Computed values

At the evGW@r²SCAN level, Mg2Be4Se3Te3 (space group P3m1) (on the lattice of Cd2Be4Se3Te3) shows a theoretical direct band gap of 2.932 eV.
According to DFT-r2SCAN, ordered CdS0.75Te0.25 (space group #6) has a transverse acoustic velocity vT in polycrystalline form of 1.763 km/s and an elastic Debye temperature θD of 195.6 K.